Task: estimate the RPBE//rev-vdW-DF2 result for bond scission in cyclo[C(CH(CH2)2)CHCC(CH3)(O)CHCH]* that forms cyclo[C(CH(CH2)2)CCHC(CH3)(O)CCH]* and an adatom of H on Ru(10-15) (remark: not checked against measurements).
Answer: ΔrE for separately adsorbed species 0.09 eV

Q: What does r2SCAN+rVV10//rev-vdW-DF2 give for the reaction Zn(C2H5)F* → Zn(C2H5)* + F* on Mo(110) (remark: this method puts whole depositions too far uphill)?
A: The ΔrE for separately adsorbed species is -0.39 eV.